## SnO (Pmn21), -2% biaxial strain in the (010) plane
HSE03 results
calculated band gap: 1.9 eV
experimental value: unstrained SnO (P4/nmm): band gap 0.7 eV (indirect, optical absorption)

## BaB2ZrO6 (R-3), -2% biaxial strain in the (0001) plane
DFT (PBEsol) results
calculated band gap: 4.7 eV

## Ba2SrTi3O9 (Pm)
HSEsol results
calculated band gap: 3.5 eV

## SnWO5 (Amm2, No. 38), (010)-plane biaxial strain: +2%, cell clamped out of plane
HSE03 results
calculated band gap: 1.0 eV

## Ge3N4 (I-43d, No. 220)
DFT (PBEsol) results
calculated band gap: 1.9 eV

## ordered Mg0.5Zn0.5SnO2 (P4/nmm, No. 129), under an applied pressure of 3 GPa
HSEsol results
calculated band gap: 1.7 eV

## ordered GaP0.5As0.5 (R3m, No. 160), ordered, space group R3m, 25% unlike pairs
HSE06 hybrid DFT results
calculated band gap: 1.7 eV
experimental value: GaP0.5As0.5 (alloy, F-43m): band gap 2.05 eV

## GaAl3PSbAs2 (Amm2), +3.6% biaxial strain in the (001) plane
HSE06@PBE results
remark: doubtful: the k-points may have missed a band edge, or a crossing of bands
calculated band gap: 1.1 eV